{"formula": "RuOF₄* → RuF₄* + O* on Ru(0001) with 9.8 × 10¹⁴ O atoms/cm² present beforehand", "case": "1.02 nm² cell", "xc": "rev-vdW-DF2", "remark": "this method missed its lab check on clean surfaces' barriers", "transition-state energy referenced to the vapour-phase reactant [eV]": -1.46, "transition-state energy relative to that on the clean surface, both referenced to the gas phase [eV]": 3.09}